DFT results

ordered Ge0.75Si0.25 (R3m), ε_biax = +2.4% in the (11-20) plane, all other strains zero by GFN1-xTB (tight binding) => energy relative to the unstrained cell 13.35 meV/atom, mean in-plane stress, positive in tension 3.504 GPa
Li2Sr6SbAsO12 (R-3), +1.6% biaxial strain in the (11-20) plane, other dimensions held by DFT-r2SCAN => energy relative to the unstrained cell 4.991 meV/atom, mean in-plane stress, positive in tension 3.527 GPa
ordered Ge0.9375Si0.0625 (P3m1), (0001)-plane biaxial strain: +2.4% by Tersoff (force field) => energy relative to the unstrained cell 14.09 meV/atom, mean in-plane stress, positive in tension 4.053 GPa
KLuS2 (R-3m), +3% biaxial strain in the (10-10) plane, other dimensions held by PET-OMat-S+D3(BJ) (machine-learned potential) => energy relative to the unstrained cell 15.24 meV/atom, mean in-plane stress, positive in tension 3.128 GPa